Simulation summary

r2SCAN meta-GGA gives tetragonal AlCuSe<sub>4</sub>Zn<sub>2</sub> (I-42m, No. 121) an E<sub>hull</sub> of 0.0 meV/atom, a cohesive energy of 3.37 eV/atom and a density of 5.03 g/cm^3.

r2SCAN+rVV10 gives monoclinic BiSbTe<sub>3</sub> (P2/m, No. 10) an E<sub>hull</sub> of 0.0 meV/atom, a cohesive energy of 2.77 eV/atom, a density of 6.97 g/cm^3 and a spin-orbit-corrected formation energy per atom of -0.157 eV/atom.